DFT results

Formula, Space group, System, Method, Remark, Result, experiment
BeCd2SeTe2, Imm2, "(010) surface, 8.5 Å film", WC, -, calculated bandgap energy 1.18 eV, -
(10-10)-oriented Y3Pt2AgIn3 surface, P-62m, 6.7 Å thick, r²SCAN+rVV10+SOC, -, calculated bandgap energy 0.00 eV, -
C15 NbCo2, -, "Bi substitutional on Co, sublattice concentration 1/16", PBEsol, -, substitution energy E_sub 2.03 eV, -
C15 NbCr2, Fd-3m, "In substituting for Nb, 1 in 8", r2SCAN, -, lattice parameter a 6.915 Å; avg. dopant–NN distance (16 neighbors) 2.893 Å; atomic volume change ΔΩ/Ω0 0.082 %, -
WMoO4, P-6m2, "Cr substitutional on W, doped at 1 in 4, biaxially strained by +2% in the (0001) plane", rev-vdW-DF2, -, calculated width of the largest electronic gap close to EF 0.261 eV; calculated ε(lowest unoccupied) − ε(highest occupied) 0.261 eV, -
CaMgS2O8, P-3m1, "Cu substituting for Mg, 1 in 6", PBEsol, -, net magnetic moment of the simulation cell (spin only) 1 μ_B; highest spin magnetic moment among all atomic sites 0.670 μ_B, -
Sr3CaZn2, -, "(110) film, about 8 Å thick", HSE06, -, work function Φ 2.74 eV, -
TlZnCl3, C2/m, "(001) surface, 19.4 Å film", r²SCAN+SOC, doubtful: it includes the strain energy of another functional's geometry, surface energy γ 0.06 J m-2, -
TaW3MoN5, P3m1, "neutral O interstitial, 40-atom supercell, referenced to the pure elements", PBEsol, -, E_form 3.77 eV, -
SrPd2Ga, Pmmn, -, r2SCAN, -, mean atomic volume 21.9 A^3/atom, -
(11-20)-oriented SrSn2As2 surface, R-3m, 4.2 Å thick, r2SCAN, -, mean nearest-neighbour (NN) spacing 2.704 Å; z_max − z_min of the slab's atomic positions 2.075 Å; minimum atomic pair distance r_min 2.617 Å, -
CaMgPH, P4/nmm, -, PBEsol, -, mean atomic volume 16.9 A^3/atom, -
(0001)-oriented MnNi3 surface, P6_3/mmc, 4.0 Å thick, AM05, doubtful: it includes the strain energy of another functional's geometry, surface energy γ 2.65 J m-2, -
tetragonal Cu2CdGeSe4, -, "Mg substitutional on Cu, sublattice concentration 1/8", r2SCAN, -, lattice parameter a 5.819 Å; c lattice constant 11.20 Å; avg. dopant–NN distance (4 neighbors) 2.568 Å; atomic volume change ΔΩ/Ω0 2.642 %, -
(100)-oriented Rb2VF2Br4 surface, I4/mmm, 11.2 Å thick, HSE03, -, net magnetization 0.11 μ_B/atom, -
(110)-oriented Ir2Ni5Ga surface, Fmmm, 8.3 Å thick, PBEsol, -, mean nearest-neighbour (NN) spacing 2.501 Å; z_max − z_min of the slab's atomic positions 6.504 Å; minimum atomic pair distance r_min 2.482 Å, -
Ag2HgSnSe2Te2, Fmm2, "Bi substituting for Hg, 1 in 4", PET-MAD-S 1.6 (machine-learned potential), -, substitution energy E_sub 0.30 eV, -
(010)-oriented MgCd2Zn2S5 surface, Cm, 5.9 Å thick, HISS+SOC, -, calculated minimum vertical band gap 3.755 eV, -
Sr9CaSi6, C2/m, "neutral Sr vacancy defect (site 1 of 3), 32-atom supercell", PBEsol, -, mean radial displacement of the defect's first coordination shell (positive outward) 0.127 Å; max. displacement of host atoms 0.227 Å, -
In2Ga3P5, I-4m2, -, HSEsol+SOC, -, calculated minimum vertical band gap 1.814 eV, "Ga0.6In0.4P (alloy, F-43m): band gap = 1.85 eV (approximate, 30-35 nm film made by In ion implantation into GaP(111) and annealing)"
RaAg2SiS4, I222, -, PBEsol, -, lattice parameter a 6.559 Å; b lattice parameter 6.942 Å; c lattice constant 8.100 Å; mass density 5.385 g/cm³; mean nearest-neighbour (NN) spacing 2.356 Å; average nearest-neighbor distance around Ag (CN = 2) 2.446 Å, -
V6Mo, R-3, "(11-20) surface, 11.1 Å film", vdW-DF-cx, -, DOS within ~0.2 eV of EF 1.515 states/eV per atom, -
LaY4As5, C2/m, -, PBEsol, -, formation energy per atom -1.57 eV per atom, -
Ta3VPd4, I4mm, -, r2SCAN, -, mass density 13.28 g/cm³; mean nearest-neighbour (NN) spacing 2.665 Å; lattice parameter a 4.597 Å; c lattice constant 12.06 Å; average nearest-neighbor distance around Ta (CN = 14) 2.941 Å; average nearest-neighbor distance around V (CN = 14) 2.931 Å, -
Ti7WCu8, Amm2, "neutral Ti vacancy defect (site 2 of 5), 32-atom supercell", r²SCAN+SOC, -, DOS within ~0.4 eV of EF 0.727 states/eV per atom, -
(100)-oriented MoPd2 surface, Cmcm, 8.2 Å thick, LDA, -, DOS within ~0.2 eV of EF 1.310 states/eV per atom, -
LuAg2O4, I4_1/a, -, r2SCAN, -, mass density 8.816 g/cm³; mean nearest-neighbour (NN) spacing 2.103 Å; lattice parameter a 5.859 Å; c lattice constant 9.980 Å; average nearest-neighbor distance around Lu (CN = 8) 2.356 Å, -
MgCdZnSe3, Cm, "neutral Zn vacancy, 36-atom cell", r2SCAN, -, net magnetic moment of the simulation cell (spin only) 1.997 μ_B; highest spin magnetic moment among all atomic sites 0.245 μ_B, -
TiIr2Al8, Immm, "Ru substitutional on Ir, sublattice concentration 1/6", HSE06, -, DOS within ~0.4 eV of EF 0.256 states/eV per atom, -
HfNb3V2N6, P3m1, -, LDA, -, DOS within ~0.4 eV of EF 0.350 states/eV per atom, -
CsPbBr3, Cmcm, -, PBEsol, -, formation energy per atom -1.42 eV per atom, -
Y5Ir4Ni, P4/mmm, "(110) surface, 9.4 Å film", HSE06, -, work function Φ 3.53 eV, -